When an In atom (bonded to 5 O at 2.07 to 2.23 Å) in low-density a-InGaZnO4 (ρ = 4.75 g/cm³) (quenched, defect-free, sample ID 5) is calculated with LAK on r2SCAN geometries (remark: such values missed their lab check, which had only other elements; a learned potential made the glass), the ¹¹⁵In nuclear quadrupole coupling constant (C_Q) is 404 MHz.